Within HSE, a Zn vacancy with added H near the interface of amorphous Al2O3 on amorphous InGaZn4O7 (2.4 Å into the amorphous InGaZn4O7 from interface 1) (remark: one site in one model; shallow levels aren't counted) is found to have a stable charge state at the VBM of amorphous InGaZn<sub>4</sub>O<sub>7</sub> of 1 e and an equilibrium defect charge in the n-type limit, E<sub>F</sub> = E<sub>C</sub> of amorphous InGaZn<sub>4</sub>O<sub>7</sub> of -1 e.